With r²SCAN+U, we obtain for Fe1 Ge1 La2 O6 (#2) an electron mass (at 12° from c) of 7.8 m_e, an electron mass (at 6° from the normal to the ac plane) of 9.7 m_e and an electron mass (at 17° from the normal to the bc plane) of 11 m_e.
Calculations on Bi1 Ga3 In2 (#12) with r2SCAN yield a mean Bader charge (In) of 0.21 e, a mean Bader charge (Ga) of -0.04 e and a mean Bader charge (Bi) of -0.30 e.
With r2SCAN, we obtain for Al3 Mg3 Sc2 (#6) a reflectance (450 nm) of 55 %, a reflectance (550 nm) of 57 %, a reflectance (633 nm) of 59 % and a reflectance (650 nm) of 60 %.
With r2SCAN, we obtain for Ba1 Ce1 O3 (#74) a hole mass (along a) of 1.2 m_e, a hole mass (along c) of 1.7 m_e and a hole mass (along b) of 2.7 m_e.